crystal & space group & case & theory & remark & result \\
\hline
wurtzite AlN with La on 16.7% of the cation sites, with the dopants filling whole columns along c & - & stress-free, Al40La8N48 cell & r2SCAN+rVV10 & - & piezoelectrically stiffened longitudinal sound velocity along the c axis 9.43 km/s \\
gas-phase reaction [BaF2]2 → 2 BaF2 & - & - & ωB97M(2)//PBE0-D3(BJ) & not checked against measurements & ΔH_298K of dissociation 239.1 kJ/mol \\
wurtzite AlN & P63mc & V migration by the interstitial mechanism, path: the lowest for long-range travel within one plane, charge +2 & DFT-HSE06 & depends on the cell's size; a rival form or path lies close; not checked against measurements & migration volume (positive if pressure raises the barrier) 5.0 Å³ \\
MFM capacitor at V = 0 (film: Pca21 Hf$_{0.5}$Zr$_{0.5}$O$_2$ (001), both electrodes: TiN (111) with Ti termination) & - & 8 cation planes thick, ordered alloy, rock-salt TiN strained to fit the film, abrupt single-domain model, polarization counted from cubic fluorite, with 1/6 O added for each outermost cation at its top interface & PBEsol with a finer k-mesh on r2SCAN+rVV10 geometries & not checked against measurements & ΔE (P$_{up}$ state minus P$_{down}$ state) 0.00 J m⁻² \\
gaseous MnI(CO) & - & name: carbonyliodomanganese & ωB97M-V//ωB97X-D3(BJ) & - & energy of the relaxed cation relative to the cation at the neutral geometry -0.51 eV \\
Cu & Fm-3m & step running along the [001] direction on the (110) facet, non-reconstructed (430) vicinal slab, 1 ML step height, 8.8 Å terrace width & LDA on rescaled PBEsol geometries & the same calculation in r2SCAN+rVV10 missed its lab check & E$_{step}$ per period along the step 171 meV; E$_{step}$ per unit length 48.6 meV/Å \\
[Sn(H$_2$O)$_5$]²⁺ + NH$_2$OH = [Sn(NH$_2$OH)(H$_2$O)$_5$]²⁺ (aqueous) & - & ligand, in any protonation state: hydroxylamine & DLPNO-CCSD(T)/CBS//B3LYP-D4 plus ωB97M-V/SMD solvation with no outer waters & the same calculation in ωB97M-V/SMD missed its lab check; the method's mean absolute error on like measurements is 9.5 log units & log10 K$_{assoc}$ at T = 25 °C 3.3 \\
Cl interstitial in 2:1:2 (In:Ga:Zn) amorphous In-Ga-Zn oxide & - & Fermi energy at E$_C$, chemical potential set by ½Cl$_2$ & DFT-HSE06 & a learned potential made the glass; not checked against measurements & standard deviation of the site-dependent formation energy for the charge state q = -1 0.46 eV \\
Ru (0001), bare & - & reaction C4H7O* + H2O → butanal + OH* at a full inhibitor layer of butanal (bound by butanal → C4H7O* + ½ H2; 3.8 per nm²), simulation cell cross-section 1.57 nm² & RPBE//r2SCAN+rVV10 & r2SCAN+rVV10 missed its lab check on layers' densities and losses & ΔE$_{TS}$ (vs. separated reactants) 1.05 eV; E(adsorbed products) − E(separated reactants) 0.82 eV; overall reaction energy, separated reactants to separated products -0.62 eV; byproduct desorption energy, E$_{des}$ -1.44 eV \\
zincblende GaN with 33.3% Sc cation substitution & - & fully relaxed, single Ga$_{32}$Sc$_{16}$N$_{48}$ SQS & r2SCAN+rVV10 & - & cell parameter a 4.614 angstrom \\
gas-phase dissociative ionization e⁻ + GeMeF → GeF⁺ + CH3 + 2 e⁻ & - & - & ωB97M-V//ωB97X-D3(BJ) & not checked against measurements & thermochemical threshold at 0 K 10.21 eV \\
otherwise adsorbate-free Si(001)-(2×1) & - & reaction SnH2* → Sn* + H2(g) (elimination from an adsorbed fragment; the group's H leaves with one of its own H atoms) bridging neighbouring atoms of two dimers in one row (Si and Si), periodic surface cell, 2.36 nm² & RPBE//r2SCAN+rVV10 & not checked against measurements; a state with two lone dangling bonds may have a lower, spin-polarized form & reaction energy to the separated products -0.18 eV; reaction energy ΔE before by-product desorption, products adsorbed -0.15 eV; E$_{des}$ (product) -0.03 eV \\
hydroxylated α-quartz SiO$_2$(0001) (9.7 geminal OH/nm²) & - & W atom (in C12H31N4W; bonded to 4 N, and to O of the surface) of reacted W(NtBu)2(NMe2)2 (turned into C12H31N4W (with H from the slab, on O)), adsorption density 0.70 nm⁻² & PBEsol ΔSCF on r2SCAN+rVV10 geometries & its lab check passed, but had no case like this; its calibration, in a metal, may not carry over; other products may be lower; less sure for a transition metal in a compound & W 4f7/2 core-electron binding energy (CEBE) from the adsorbate-free substrate's vacuum level on a scale anchored to one measured line 38.32 eV \\
YAl$_3$N$_4$ & Cm & Ge$_{\mathrm{Al}}$, ordered alloy, substitution at a 2a site surrounded by 4 nitrogen atoms on average 1.96 Å away, grown to best favour this substitution, with germanium and aluminum chemical potentials of 0 and -2.23 eV referenced to the pure elements & r2SCAN with HSE06 band edges & the host itself is unstable; the chemical potentials are unsure; not checked against measurements & E$_f$(q = +1, E$_F$ = E$_{VBM}$) -1.56 eV; E$_f$(q = -1, E$_F$ = E$_{VBM}$) 4.21 eV \\
non-crystalline In–Ga–Zn oxide with [In]:[Ga]:[Zn] = 1:2:1 & - & Ga atom (bonded to 4 O; 3.64 Å from the defect) at an O vacancy holding two H (charge 0; as two H on metals; the missing O was bonded to 1 Ga and 3 Zn; nearest metals Zn at 1.7 Å, Zn at 1.9 Å, Zn at 1.9 Å, Ga at 2.4 Å and In at 3.5 Å) & HSE06 on r2SCAN geometries & such values missed their lab check; a learned potential made the glass; includes a lasting rearrangement of the glass & ⁷¹Ga QCC (C_Q) 11.9 MHz \\
bare (111)-oriented rhodium surface & - & surface Rh atom (bonded to 9 Rh, and to C of the adsorbate; 0.1 Å above the adsorbate-free surface's top heavy atom; one of 3 alike) beside intact adsorbed CF, adsorption density 1.01 nm⁻² & PBEsol ΔSCF on r2SCAN+rVV10 geometries & its lab check passed, but had no case like this & BE(Rh 3d5/2) relative to the Fermi edge with single-line experimental calibration 307.04 eV; rhodium 3d5/2 core-electron binding energy shift (ΔCEBE) from the same level in the substrate -0.18 eV \\
amorphous HfO$_2$ surface bearing 6.7 OH groups per nm² & - & inhibitor layer of 1,2,4-triazole (bound by triazole + OH* → C2H2N3* + H2O), simulation cell cross-section 1.19 nm² & r2SCAN+rVV10 & this method missed its lab check on layers' densities and losses; one patch of a glass that a learned potential made & reaction energy per additional molecule on increasing the coverage from 0 to 0.8 nm⁻² -0.46 eV; reaction energy per additional molecule on increasing the coverage from 0.8 to 1.7 nm⁻² -0.61 eV; reaction energy per additional molecule on increasing the coverage from 1.7 to 2.5 nm⁻² -0.12 eV; reaction energy per additional molecule on increasing the coverage from 2.5 to 3.3 nm⁻² -0.45 eV; reaction energy per additional molecule on increasing the coverage from 3.3 to 4.2 nm⁻² -0.12 eV; reaction energy per additional molecule on increasing the coverage from 4.2 to 5 nm⁻² 0.76 eV \\
wurtzite GaN & P63mc & Pt on Ga's site, net spin 2 μB at charge +1 and 3 μB at charge 0 & DD-r2SCAN & - & mass-weighted displacement ΔQ between charge states +1 and 0 1.83 amu^½ Å; maximum ionic displacement between the +1 and 0 charge states 0.17 angstrom \\
combined attack of HF and H$_3$O⁺ on Si(OH)$_2$F-OH with Si–O bond breaking in aqueous medium & - & associative reaction path, 1 M etchant as a preformed complex, 3 added explicit waters & LC-ωPBE-D3(BJ)/SMD//B3LYP-D4 & this method missed its lab check & Gibbs energy change ΔG for forming the prereaction complex from the separated reactants at 25 °C 22.3 kJ/mol; relative Gibbs energy of TS1 (Si-F bond forming and H transfer, 25 °C, separated reactants taken as zero) 51.4 kJ/mol; Gibbs energy change from the separated reactants to the first intermediate (adduct) at 25 °C 34.4 kJ/mol; ΔG(IM2) relative to isolated reactants (adduct, T = 25 °C) 16.5 kJ/mol; TS3 free energy vs. free reactants (Si-O bond rupture, 25 °C) 31.1 kJ/mol; product-complex free energy at 25 °C, referenced to the free reactants 8.8 kJ/mol \\
single gas-phase pair of neutral In and Hg atoms & - & state: lowest found, energy reference: free atoms & scalar-relativistic ωB97M-V & not checked against measurements & interatomic potential energy U(r) at r = 0.9 Å 517.4 eV; interatomic potential energy U(r) at r = 1 Å 331.0 eV; interatomic potential energy U(r) at r = 1.1 Å 216.0 eV; interatomic potential energy U(r) at r = 1.2 Å 143.0 eV; interatomic potential energy U(r) at r = 1.3 Å 93.87 eV; interatomic potential energy U(r) at r = 1.4 Å 61.83 eV \\
an intermediate of the gas-phase ligand exchange Ni(CH2CHCH2)Cp + AlH(CH3)2 → NiHCp + Al(CH2CHCH2)(CH3)2 & - & singlet, with both the old and the new bonds & r2SCAN-D4//ωB97X-D3(BJ) & not checked against measurements & relative enthalpy at 298 K (vs. separated reactants) -92.0 kJ/mol \\
Ge & Fd-3m & coherent twin boundary on (111), with 10×10²⁰ free holes per cm³ & PBEsol on r2SCAN geometries & not checked against measurements & fault energy per unit area 29.9 mJ/m² \\
wet-etch step in which aqueous OH⁻ cleaves the Ge-H bond of the Ge cluster model Ge(GeH$_3$)$_2$F-H & - & 3 added explicit waters, c(etchant) = 1 mol/L, along the associative path & ωB97M-V/SMD//B3LYP-D4 & this method missed its lab check & electronic energy of the reactant complex relative to the isolated reactants -28.7 kJ/mol; electronic energy of the first transition state (Ge–O bond formation with 2 hydrogen transfers) with respect to the isolated reactants -19.9 kJ/mol; electronic energy ΔE of the first intermediate (an adduct) with the separated reactants as zero -76.4 kJ/mol; INT2 electronic energy relative to infinitely separated reactants (bond broken, new substituent on the central atom) 27.0 kJ/mol; electronic energy of TS3 (H transfer) relative to the separated reactants 36.7 kJ/mol; electronic energy of the exit-channel complex relative to the separated-reactant asymptote -70.9 kJ/mol \\
Ta$_5$Ge$_3$B & P6$_3$/mcm & r2SCAN-relaxed structure & DFT-r2SCAN & - & Fermi velocity averaged over the Fermi surface 4.60 ×10⁵ m/s \\